DFT results

At the r2SCAN level, BaSrPd2Tl4 (Amm2) shows a V/N of 26.8 A^3/atom.